Relaxed structures from a DFT study of these cases:
- a C vacancy with added 3 H near the interface of SiO2 on the polar faces of 4H-SiC
- a C vacancy near the interface of SiO2 on the polar faces of 4H-SiC

They can include metastable forms and reference structures, such as a clean host or a free molecule. Learned potentials proposed many of the starting structures, and made any amorphous part.

A periodic cell (C90H11O63Si120, net moment 1 μB), relaxed in r2SCAN:
284
Lattice="11.0972 0 0 -0.4268 11.089 0 -0.8096 0.6209 25.9901" pbc="T T T"
C 4.064 4.635 0.492
C 4.932 1.634 0.631
C 3.174 7.623 0.612
C 10.854 0.107 0.745
C 7.964 1.038 0.717
C 1.888 2.38 0.741
C 0.974 5.3 0.713
C 6.163 6.861 0.682
C 8.28 9.023 0.686
C 2.319 10.557 0.739
C 10.016 3.049 0.768
C 7.036 3.888 0.758
C 9.186 6.065 0.798
C 0.185 8.286 0.785
C 5.306 9.813 0.765
Si 3.627 2.898 1.217
Si 2.757 5.853 1.155
Si 6.599 2.173 1.326
Si 5.742 5.129 1.277
Si 7.857 7.319 1.338
Si 4.882 8.082 1.315
Si 1.897 8.816 1.324
Si 7.037 10.318 1.251
Si 4.035 11.04 1.342
Si 1.461 0.658 1.36
Si 0.607 3.576 1.366
Si 8.741 4.317 1.371
Si -0.223 6.583 1.42
Si 9.986 9.496 1.362
Si 9.637 1.361 1.475
C 3.622 2.898 3.143
C 2.754 5.843 3.11
C 1.471 0.666 3.241
C 6.6 2.15 3.213
C 0.621 3.607 3.245
C 8.74 4.358 3.242
C 5.733 5.112 3.177
C 7.879 7.318 3.221
C 4.883 8.068 3.199
C 1.905 8.802 3.212
C 10.003 9.519 3.245
C 7.039 10.308 3.172
C 4.037 11.032 3.22
C 9.609 1.384 3.309
C -0.219 6.571 3.274
Si 6.176 0.425 3.835
Si 3.186 1.177 3.833
Si 5.314 3.388 3.818
Si 2.341 4.127 3.801
Si 7.442 5.593 3.841
Si 4.452 6.338 3.809
Si 1.499 7.07 3.837
Si 6.595 8.569 3.823
Si 3.608 9.298 3.84
Si 0.215 1.893 3.905
Si 8.31 2.633 3.862
Si 10.449 4.843 3.877
Si 9.585 7.803 3.877
Si 0.622 10.025 3.866
Si 8.73 10.749 3.884
C 6.175 0.415 5.726
C 3.186 1.171 5.735
C 8.319 2.636 5.735
C 5.319 3.382 5.717
C 2.342 4.13 5.711
C 7.446 5.596 5.736
C 4.458 6.34 5.718
C 1.495 7.072 5.735
C 6.592 8.565 5.727
C 3.607 9.289 5.729
C 0.208 1.896 5.783
C 10.449 4.851 5.757
C 9.587 7.808 5.762
C 0.625 10.029 5.764
C 8.727 10.756 5.768
Si 6.613 2.145 6.321
Si 3.611 2.9 6.349
Si 4.035 11.007 6.341
Si 1.488 0.668 6.395
Si 9.586 1.397 6.376
Si 0.644 3.629 6.372
Si 8.736 4.363 6.361
Si 5.734 5.109 6.353
Si 2.765 5.844 6.372
Si -0.213 6.578 6.365
Si 7.867 7.328 6.358
Si 4.887 8.064 6.362
Si 1.909 8.795 6.378
Si 10.013 9.533 6.393
Si 7.017 10.28 6.386
C 6.623 2.143 8.183
C 3.613 2.895 8.248
C 8.739 4.362 8.24
C 5.731 5.111 8.244
C -0.211 6.584 8.243
C 7.863 7.336 8.237
C 4.028 10.995 8.222
C 1.486 0.672 8.292
C 9.583 1.396 8.253
C 0.652 3.629 8.254
C 2.762 5.841 8.273
C 4.887 8.065 8.263
C 1.908 8.795 8.271
C 10.012 9.54 8.28
C 7.012 10.287 8.285
Si 4.915 1.642 8.724
Si 7.003 3.858 8.833
Si 9.164 6.117 8.829
Si 7.874 0.93 8.908
Si 1.921 2.404 8.926
Si 10.045 3.112 8.851
Si 4.036 4.608 8.919
Si 1.055 5.349 8.91
Si 6.164 6.833 8.892
Si 3.187 7.566 8.916
Si 0.197 8.303 8.901
Si 8.294 9.053 8.906
Si 5.302 9.791 8.916
Si 2.336 10.519 8.912
Si -0.66 11.271 8.91
H 5.115 1.517 10.174
C 10.05 3.104 10.716
C 7.008 3.863 10.69
C 9.161 6.129 10.682
C 7.871 0.939 10.831
C 1.905 2.421 10.837
C 4.025 4.631 10.83
C 1.047 5.35 10.824
C 6.162 6.835 10.793
C 3.184 7.574 10.827
C 0.179 8.294 10.794
C 8.285 9.058 10.803
C 5.293 9.8 10.833
C 2.304 10.492 10.806
C -0.667 11.281 10.805
Si 8.742 4.369 11.121
Si 1.477 0.676 11.419
Si 5.77 5.093 11.401
Si -0.263 6.567 11.406
Si 7.878 7.308 11.398
Si 1.876 8.786 11.431
Si 10.007 9.549 11.405
H 4.082 1.32 11.494
Si 9.591 1.436 11.464
H 5.151 2.516 11.526
Si 0.6 3.631 11.466
Si 2.755 5.856 11.467
Si 4.891 8.061 11.477
Si 7.006 10.297 11.452
Si 6.695 2.222 11.575
Si 3.547 2.972 11.617
Si 3.961 10.901 11.606
C 8.742 4.336 12.851
C 1.488 0.679 13.281
C 5.817 5.073 13.29
C -0.286 6.541 13.31
C 7.9 7.274 13.296
C 1.874 8.793 13.313
C 10.016 9.563 13.277
C 7.019 10.281 13.342
C 9.595 1.455 13.445
C 0.566 3.631 13.424
C 2.777 5.859 13.379
C 4.915 8.047 13.424
C 6.667 2.179 13.498
C 4.012 10.934 13.507
C 3.569 2.94 13.56
Si 7.643 5.442 13.82
Si 8.386 2.889 13.948
Si 10.203 4.806 13.87
Si 4.55 6.292 13.943
Si 1.416 7.074 13.919
Si 9.594 7.82 13.864
Si 0.618 10.046 13.904
Si 8.731 10.78 13.946
Si 6.176 0.414 14.014
Si 3.164 1.141 14.013
Si 0.233 1.876 14.006
Si 5.36 3.416 14.021
Si 6.659 8.525 13.977
Si 2.232 4.207 14.094
Si 3.548 9.189 14.089
C 8.754 4.439 15.181
H 1.256 7.14 15.367
O 9.534 7.953 15.496
O 6.062 0.392 15.63
O 2.948 1.025 15.643
O 5.529 3.644 15.649
O 4.768 6.164 15.578
O 6.981 8.565 15.612
O 0.662 10.215 15.553
O 8.73 10.522 15.58
O 0.425 1.664 15.67
O 1.939 4.509 15.7
O 3.301 8.892 15.695
Si 8.479 9.011 16.149
Si 1.516 0.545 16.252
H 8.746 4.497 16.267
Si 5.166 4.929 16.563
H 10.395 1.775 17.105
Si 2.367 5.128 17.142
Si 6.217 0.735 17.183
O 2.407 6.742 17.166
Si 3.062 8.228 17.165
O 7.443 1.776 17.332
O 3.853 4.564 17.433
O 6.244 5.312 17.7
O 8.734 8.96 17.72
O 4.88 1.454 17.77
O 4.532 8.162 17.824
O 6.069 10.401 17.922
O 1.203 11.508 17.853
O 10.013 1.548 17.966
O 2.087 9.112 18.107
Si 8.598 2.16 18.395
O 1.475 4.556 18.364
O 8.702 3.783 18.526
O 8.938 6.486 18.717
Si 5.561 9.056 18.677
Si 8.377 7.991 18.96
Si 1.465 10.335 18.968
O 6.767 8.062 19.086
Si 4.553 2.211 19.169
O 2.988 2.587 19.308
Si 5.871 5.044 19.295
O 5.481 3.484 19.436
Si 8.693 5.08 19.499
Si 1.873 3.682 19.684
O 0.047 10.025 19.662
O 8.154 1.455 19.785
H 4.818 5.927 19.788
O 4.817 9.535 20.015
O 0.523 2.973 20.234
O 7.224 5.23 20.166
O 2.486 10.686 20.2
O 4.972 1.154 20.311
O 9.036 8.595 20.293
O 9.806 4.868 20.645
Si 4.041 10.763 20.697
Si 10.079 9.701 20.832
O 2.428 4.641 20.898
Si 8.658 1.173 21.288
Si -0.526 3.603 21.312
O 9.246 10.997 21.327
O 9.5 2.488 21.743
O 1.05 6.705 21.748
O -0.233 9.037 22.084
O 7.339 0.932 22.214
Si 1.643 5.255 22.183
O 4.505 10.667 22.247
O 0.397 4.231 22.512
Si 0.193 7.644 22.753
Si 5.617 11.524 23.075
O 9.962 6.8 23.191
O 2.525 5.528 23.512
O 5.225 1.58 23.835
O 1.14 7.917 24.044
O 8.833 4.462 24.086
O 4.094 3.703 24.206
O 2.62 1.581 24.35
O 9.777 2.034 24.308
O 5.084 5.988 24.298
O 3.938 8.179 24.254
O 6.68 8.247 24.26
O 2.391 10.114 24.319
O 8.709 10.377 24.317
O 6.16 10.654 24.311
O 0.001 11.232 24.315
Si 9.591 5.879 24.459
Si 3.679 5.181 24.599
Si 4.069 2.209 24.74
Si 5.325 7.512 24.804
Si 2.444 8.559 24.754
Si 7.32 9.668 24.824
Si 1.501 11.316 24.887
Si 9.636 11.624 24.872
Si 8.803 3.123 25.031
O 7.453 2.138 25.309
O -0.093 5.665 25.272
O 8.55 6.768 25.339
H 0.995 3.013 25.636
H 6.259 4.499 25.653
H -0.647 8.86 25.68
H 4.464 10.443 25.663

A periodic cell (C90H11O63Si120, charge +1), relaxed in r2SCAN:
284
Lattice="11.0972 0 0 -0.4268 11.089 0 -0.8096 0.6209 25.9901" pbc="T T T"
C 4.065 4.635 0.49
C 4.932 1.634 0.629
C 3.175 7.624 0.611
C 10.854 0.107 0.743
C 7.965 1.038 0.715
C 1.888 2.38 0.739
C 0.975 5.3 0.711
C 6.164 6.862 0.68
C 8.282 9.023 0.686
C 2.32 10.557 0.737
C 10.016 3.049 0.767
C 7.037 3.889 0.756
C 9.187 6.065 0.797
C 0.185 8.286 0.785
C 5.307 9.814 0.765
Si 2.758 5.853 1.148
Si 3.628 2.898 1.21
Si 7.038 10.318 1.245
Si 6.599 2.173 1.32
Si 5.743 5.13 1.27
Si 7.858 7.319 1.334
Si 4.883 8.082 1.31
Si 1.898 8.816 1.319
Si 4.035 11.04 1.336
Si 1.461 0.658 1.354
Si 0.608 3.576 1.361
Si 8.742 4.317 1.366
Si -0.222 6.583 1.416
Si 9.986 9.496 1.358
Si 9.638 1.36 1.47
C 3.623 2.898 3.142
C 2.755 5.843 3.109
C 1.471 0.666 3.24
C 6.601 2.151 3.212
C 0.622 3.607 3.244
C 8.742 4.359 3.241
C 5.735 5.113 3.175
C 7.88 7.319 3.222
C 4.884 8.068 3.197
C 1.905 8.802 3.212
C 10.004 9.519 3.245
C 7.04 10.309 3.172
C 4.037 11.032 3.219
C 9.609 1.384 3.309
C -0.218 6.571 3.274
Si 6.177 0.426 3.828
Si 3.186 1.177 3.825
Si 5.315 3.389 3.809
Si 2.343 4.127 3.794
Si 7.443 5.594 3.835
Si 4.453 6.339 3.803
Si 1.5 7.07 3.831
Si 6.595 8.57 3.818
Si 3.608 9.298 3.832
Si 0.215 1.893 3.899
Si 8.312 2.634 3.854
Si 10.451 4.843 3.871
Si 9.586 7.803 3.872
Si 0.622 10.024 3.86
Si 8.73 10.75 3.879
C 6.174 0.418 5.725
C 3.185 1.171 5.733
C 8.321 2.639 5.732
C 5.32 3.385 5.714
C 2.345 4.129 5.712
C 7.449 5.597 5.736
C 4.46 6.342 5.718
C 1.497 7.07 5.735
C 6.593 8.567 5.728
C 3.606 9.288 5.726
C 0.208 1.896 5.784
C 10.453 4.85 5.757
C 9.589 7.808 5.763
C 0.625 10.028 5.764
C 8.726 10.757 5.77
Si 6.616 2.15 6.306
Si 3.614 2.899 6.337
Si 5.736 5.112 6.344
Si 4.033 11.005 6.327
Si 1.486 0.667 6.387
Si 9.585 1.398 6.37
Si 0.647 3.628 6.367
Si 8.74 4.364 6.352
Si 2.768 5.843 6.366
Si -0.211 6.578 6.358
Si 7.868 7.33 6.353
Si 4.887 8.066 6.355
Si 1.909 8.792 6.37
Si 10.012 9.533 6.388
Si 7.015 10.283 6.38
C 6.627 2.153 8.174
C 3.622 2.89 8.248
C 8.746 4.365 8.24
C 5.734 5.116 8.244
C -0.208 6.582 8.243
C 7.863 7.341 8.239
C 4.021 10.993 8.216
C 1.483 0.671 8.294
C 9.579 1.399 8.257
C 0.66 3.625 8.258
C 2.767 5.836 8.277
C 4.885 8.07 8.266
C 1.906 8.79 8.27
C 10.009 9.541 8.282
C 7.006 10.294 8.29
Si 4.927 1.633 8.695
Si 10.051 3.112 8.845
Si 7.011 3.87 8.816
Si 9.167 6.123 8.823
Si 7.867 0.94 8.898
Si 1.933 2.398 8.916
Si 4.043 4.602 8.908
Si 1.059 5.347 8.906
Si 6.164 6.841 8.885
Si 3.187 7.562 8.911
Si 0.194 8.301 8.897
Si 8.29 9.059 8.903
Si 5.294 9.797 8.908
Si 2.327 10.512 8.899
Si -0.666 11.272 8.905
H 5.121 1.516 10.137
C 10.068 3.104 10.718
C 7.028 3.91 10.681
C 9.164 6.144 10.681
C 7.82 0.971 10.838
C 1.954 2.399 10.842
C 4.046 4.601 10.833
C 1.054 5.344 10.827
C 6.157 6.857 10.793
C 3.183 7.562 10.83
C 0.166 8.289 10.795
C 8.269 9.076 10.806
C 5.265 9.836 10.839
C 2.262 10.468 10.801
C -0.689 11.287 10.807
Si 8.77 4.391 11.119
Si 1.457 0.666 11.426
Si 5.779 5.122 11.406
Si -0.262 6.566 11.41
Si 7.877 7.321 11.4
Si 1.855 8.76 11.436
Si 9.996 9.55 11.409
H 4.123 1.253 11.489
Si 9.583 1.447 11.474
H 5.199 2.517 11.524
Si 0.618 3.629 11.474
Si 2.756 5.846 11.474
Si 4.882 8.068 11.485
Si 6.988 10.311 11.463
Si 6.758 2.327 11.588
Si 3.876 10.838 11.618
Si 3.553 2.985 11.651
C 8.746 4.333 12.849
C 1.483 0.673 13.285
C 5.821 5.077 13.292
C -0.287 6.537 13.314
C 7.899 7.276 13.297
C 1.869 8.785 13.318
C 10.011 9.562 13.28
C 7.014 10.284 13.348
C 0.572 3.625 13.428
C 2.781 5.852 13.384
C 4.913 8.048 13.429
C 9.591 1.455 13.452
C 6.658 2.184 13.482
C 4.003 10.928 13.499
C 3.583 2.926 13.555
Si 7.647 5.445 13.822
Si 10.206 4.803 13.874
Si 1.413 7.066 13.928
Si 9.593 7.82 13.871
Si 0.611 10.04 13.913
Si 6.173 0.41 14.017
Si 3.155 1.129 14.024
Si 0.232 1.871 14.018
Si 8.394 2.89 13.956
Si 5.368 3.426 14.036
Si 4.553 6.294 13.954
Si 6.659 8.524 13.987
Si 8.729 10.777 13.956
Si 2.231 4.207 14.105
Si 3.542 9.176 14.104
C 8.748 4.434 15.182
H 1.256 7.127 15.376
O 9.532 7.952 15.5
O 6.04 0.423 15.624
O 2.943 1.021 15.647
O 4.778 6.165 15.582
O 6.982 8.565 15.616
O 0.658 10.213 15.557
O 8.726 10.52 15.585
O 0.426 1.662 15.674
O 5.535 3.65 15.655
O 1.95 4.495 15.704
O 3.296 8.894 15.702
Si 8.479 9.009 16.163
Si 1.511 0.54 16.267
H 8.734 4.485 16.267
Si 5.172 4.935 16.58
H 10.404 1.801 17.132
Si 6.217 0.739 17.189
Si 2.368 5.124 17.154
O 2.408 6.738 17.156
Si 3.059 8.226 17.179
O 7.448 1.773 17.324
O 3.855 4.563 17.435
O 6.249 5.317 17.71
O 8.739 8.958 17.728
O 4.882 1.452 17.779
O 4.531 8.158 17.824
O 6.071 10.391 17.895
O 1.203 11.504 17.862
O 10.01 1.542 17.976
O 2.079 9.109 18.11
Si 8.595 2.159 18.403
O 1.471 4.552 18.365
O 8.7 3.782 18.521
O 8.938 6.484 18.715
Si 5.564 9.056 18.674
Si 8.379 7.987 18.97
Si 1.461 10.329 18.983
O 6.767 8.06 19.08
Si 4.552 2.212 19.18
O 2.987 2.589 19.302
Si 5.877 5.044 19.31
O 5.483 3.485 19.435
Si 8.699 5.077 19.501
Si 1.871 3.679 19.69
O 0.04 10.019 19.664
O 8.141 1.453 19.786
H 4.823 5.928 19.799
O 4.823 9.549 20.004
O 0.523 2.965 20.236
O 7.233 5.227 20.174
O 2.485 10.678 20.207
O 4.964 1.158 20.324
O 9.033 8.591 20.302
O 9.815 4.865 20.64
Si 4.041 10.763 20.705
Si 10.075 9.7 20.84
O 2.427 4.642 20.897
Si 8.652 1.172 21.29
Si -0.524 3.599 21.316
O 9.241 10.997 21.325
O 9.494 2.488 21.739
O 1.048 6.706 21.747
O -0.233 9.039 22.089
O 7.336 0.929 22.217
Si 1.641 5.256 22.184
O 4.509 10.657 22.251
O 0.399 4.229 22.513
Si 0.193 7.643 22.755
Si 5.617 11.52 23.079
O 9.962 6.8 23.19
O 2.526 5.53 23.511
O 5.222 1.576 23.834
O 1.14 7.916 24.046
O 8.831 4.463 24.086
O 4.096 3.703 24.204
O 2.617 1.584 24.349
O 9.776 2.034 24.305
O 5.087 5.987 24.297
O 3.94 8.178 24.253
O 6.683 8.246 24.258
O 2.393 10.114 24.317
O 8.71 10.375 24.315
O 6.16 10.654 24.317
O 0.001 11.231 24.313
Si 9.59 5.879 24.457
Si 3.681 5.181 24.594
Si 4.067 2.209 24.736
Si 2.446 8.559 24.749
Si 5.328 7.512 24.799
Si 7.322 9.666 24.822
Si 1.501 11.316 24.882
Si 9.636 11.624 24.867
Si 8.803 3.122 25.027
O 7.453 2.137 25.308
O -0.094 5.662 25.272
O 8.552 6.771 25.34
H 0.996 3.012 25.634
H 6.26 4.5 25.651
H -0.647 8.86 25.679
H 4.464 10.443 25.662

A periodic cell (C90H11O63Si120, charge +1), relaxed in r2SCAN:
284
Lattice="11.0972 0 0 -0.4268 11.089 0 -0.8096 0.6209 25.9901" pbc="T T T"
C 4.065 4.635 0.49
C 4.932 1.634 0.629
C 3.174 7.624 0.611
C 10.854 0.107 0.743
C 7.964 1.038 0.716
C 1.888 2.38 0.739
C 0.974 5.3 0.711
C 6.163 6.862 0.681
C 8.281 9.023 0.686
C 2.319 10.557 0.737
C 10.016 3.049 0.767
C 7.037 3.889 0.757
C 9.187 6.066 0.797
C 0.185 8.286 0.785
C 5.306 9.813 0.765
Si 2.757 5.853 1.149
Si 3.627 2.898 1.21
Si 7.037 10.318 1.246
Si 6.599 2.173 1.321
Si 5.743 5.13 1.271
Si 7.857 7.319 1.334
Si 4.882 8.082 1.31
Si 1.897 8.816 1.319
Si 4.035 11.04 1.336
Si 1.461 0.658 1.355
Si 0.607 3.576 1.361
Si 8.742 4.317 1.366
Si -0.222 6.584 1.417
Si 9.986 9.497 1.358
Si 9.638 1.36 1.471
C 3.622 2.898 3.142
C 2.754 5.843 3.11
C 1.47 0.666 3.24
C 6.601 2.151 3.212
C 0.622 3.607 3.245
C 8.741 4.36 3.242
C 5.734 5.113 3.176
C 7.879 7.319 3.222
C 4.884 8.068 3.198
C 1.905 8.803 3.212
C 10.003 9.519 3.246
C 7.039 10.309 3.172
C 4.037 11.032 3.22
C 9.609 1.384 3.309
C -0.218 6.571 3.275
Si 6.176 0.426 3.828
Si 3.185 1.177 3.825
Si 5.314 3.389 3.809
Si 2.342 4.127 3.795
Si 7.443 5.594 3.835
Si 4.453 6.339 3.803
Si 1.5 7.07 3.831
Si 6.595 8.571 3.818
Si 3.608 9.298 3.833
Si 0.215 1.893 3.9
Si 8.312 2.634 3.854
Si 10.451 4.843 3.871
Si 9.585 7.803 3.873
Si 0.622 10.025 3.86
Si 8.729 10.75 3.879
C 6.174 0.418 5.725
C 3.185 1.171 5.733
C 8.321 2.639 5.732
C 5.32 3.385 5.714
C 2.344 4.129 5.713
C 7.448 5.597 5.737
C 4.459 6.342 5.718
C 1.496 7.07 5.735
C 6.592 8.568 5.729
C 3.606 9.288 5.727
C 0.207 1.896 5.784
C 10.452 4.85 5.758
C 9.588 7.808 5.763
C 0.624 10.029 5.765
C 8.726 10.757 5.77
Si 6.615 2.15 6.306
Si 3.614 2.899 6.337
Si 5.735 5.112 6.344
Si 4.032 11.006 6.327
Si 1.486 0.667 6.388
Si 9.585 1.398 6.37
Si 0.647 3.628 6.367
Si 8.739 4.365 6.353
Si 2.767 5.843 6.366
Si -0.212 6.578 6.359
Si 7.868 7.33 6.353
Si 4.886 8.066 6.355
Si 1.908 8.793 6.37
Si 10.012 9.533 6.388
Si 7.014 10.283 6.38
C 6.626 2.154 8.174
C 3.621 2.89 8.249
C 8.746 4.365 8.24
C 5.733 5.116 8.244
C -0.208 6.582 8.244
C 7.862 7.341 8.239
C 4.02 10.993 8.217
C 1.482 0.671 8.294
C 9.579 1.399 8.257
C 0.66 3.625 8.259
C 2.766 5.836 8.277
C 4.884 8.07 8.266
C 1.905 8.79 8.271
C 10.008 9.541 8.283
C 7.005 10.295 8.29
Si 4.927 1.633 8.695
Si 10.051 3.112 8.846
Si 7.011 3.87 8.815
Si 9.166 6.123 8.823
Si 7.866 0.94 8.898
Si 1.932 2.398 8.916
Si 4.042 4.602 8.908
Si 1.058 5.347 8.906
Si 6.164 6.842 8.885
Si 3.187 7.563 8.911
Si 0.193 8.301 8.897
Si 8.289 9.059 8.903
Si 5.293 9.797 8.909
Si 2.327 10.512 8.899
Si -0.667 11.272 8.905
H 5.124 1.516 10.138
C 10.067 3.104 10.718
C 7.027 3.91 10.68
C 9.164 6.144 10.681
C 7.819 0.971 10.838
C 1.953 2.399 10.842
C 4.045 4.602 10.833
C 1.052 5.344 10.827
C 6.157 6.857 10.793
C 3.182 7.563 10.83
C 0.165 8.289 10.795
C 8.268 9.076 10.806
C 5.264 9.836 10.839
C 2.261 10.468 10.801
C -0.69 11.287 10.807
Si 8.77 4.391 11.119
Si 1.456 0.666 11.426
Si 5.778 5.122 11.405
Si -0.263 6.566 11.41
Si 7.876 7.321 11.4
Si 1.854 8.76 11.435
Si 9.995 9.55 11.409
H 4.124 1.253 11.487
Si 9.583 1.447 11.474
H 5.197 2.519 11.525
Si 0.617 3.629 11.474
Si 2.756 5.846 11.474
Si 4.882 8.068 11.484
Si 6.988 10.311 11.463
Si 6.757 2.327 11.587
Si 3.875 10.838 11.618
Si 3.552 2.985 11.65
C 8.745 4.333 12.849
C 1.482 0.673 13.284
C 5.82 5.077 13.291
C -0.288 6.537 13.313
C 7.899 7.276 13.297
C 1.868 8.785 13.317
C 10.011 9.562 13.28
C 7.014 10.283 13.348
C 0.571 3.625 13.428
C 2.78 5.852 13.383
C 4.912 8.048 13.428
C 9.59 1.455 13.452
C 6.657 2.183 13.482
C 4.002 10.928 13.499
C 3.582 2.926 13.555
Si 7.646 5.445 13.821
Si 10.205 4.803 13.873
Si 1.412 7.066 13.928
Si 9.592 7.82 13.87
Si 0.611 10.04 13.913
Si 6.172 0.41 14.016
Si 3.154 1.129 14.024
Si 0.231 1.871 14.017
Si 8.392 2.891 13.955
Si 5.367 3.426 14.035
Si 4.552 6.294 13.953
Si 6.658 8.524 13.986
Si 8.728 10.778 13.955
Si 2.23 4.207 14.104
Si 3.541 9.176 14.103
C 8.745 4.435 15.181
H 1.256 7.128 15.375
O 9.531 7.951 15.5
O 6.039 0.42 15.622
O 2.941 1.021 15.646
O 4.776 6.165 15.581
O 6.981 8.565 15.615
O 0.658 10.212 15.557
O 8.726 10.52 15.584
O 0.425 1.661 15.674
O 5.535 3.651 15.654
O 1.95 4.495 15.704
O 3.295 8.893 15.701
Si 8.478 9.009 16.162
Si 1.51 0.54 16.267
H 8.731 4.487 16.267
Si 5.172 4.936 16.579
H 10.408 1.803 17.134
Si 6.215 0.737 17.187
Si 2.368 5.124 17.154
O 2.404 6.738 17.156
Si 3.06 8.224 17.178
O 7.451 1.766 17.321
O 3.855 4.565 17.435
O 6.249 5.319 17.708
O 8.737 8.959 17.727
O 4.882 1.456 17.773
O 4.533 8.151 17.821
O 6.063 10.389 17.895
O 1.203 11.503 17.861
O 10.012 1.545 17.977
O 2.086 9.112 18.111
Si 8.594 2.158 18.401
O 1.472 4.549 18.365
O 8.694 3.783 18.514
O 8.938 6.484 18.711
Si 5.561 9.052 18.674
Si 8.378 7.986 18.969
Si 1.462 10.33 18.983
O 6.766 8.06 19.081
Si 4.556 2.211 19.177
O 2.993 2.591 19.304
Si 5.879 5.043 19.309
O 5.49 3.482 19.43
Si 8.701 5.077 19.496
Si 1.874 3.678 19.691
O 0.041 10.015 19.662
O 8.14 1.456 19.785
H 4.824 5.924 19.8
O 4.814 9.54 20.003
O 0.529 2.961 20.239
O 7.235 5.228 20.173
O 2.483 10.683 20.208
O 4.971 1.152 20.315
O 9.033 8.59 20.301
O 9.821 4.862 20.63
Si 4.041 10.761 20.702
Si 10.075 9.699 20.838
O 2.428 4.644 20.897
Si 8.653 1.173 21.288
Si -0.522 3.598 21.314
O 9.243 10.999 21.32
O 9.494 2.49 21.738
O 1.048 6.708 21.747
O -0.235 9.04 22.089
O 7.338 0.929 22.217
Si 1.641 5.258 22.184
O 4.51 10.659 22.248
O 0.398 4.231 22.512
Si 0.192 7.644 22.755
Si 5.617 11.521 23.078
O 9.962 6.799 23.19
O 2.525 5.532 23.512
O 5.223 1.578 23.833
O 1.138 7.917 24.047
O 8.83 4.463 24.087
O 4.092 3.703 24.203
O 2.618 1.582 24.349
O 9.775 2.034 24.305
O 5.086 5.986 24.298
O 3.939 8.177 24.254
O 6.682 8.246 24.259
O 2.392 10.114 24.318
O 8.709 10.375 24.315
O 6.16 10.654 24.316
O 0.001 11.231 24.314
Si 9.59 5.88 24.457
Si 3.68 5.182 24.594
Si 4.067 2.209 24.735
Si 5.327 7.512 24.8
Si 2.445 8.559 24.75
Si 7.321 9.667 24.822
Si 1.5 11.315 24.882
Si 9.636 11.624 24.867
Si 8.802 3.123 25.027
O 7.453 2.137 25.309
O -0.094 5.662 25.273
O 8.552 6.772 25.341
H 0.995 3.013 25.634
H 6.259 4.501 25.652
H -0.648 8.859 25.68
H 4.463 10.443 25.663
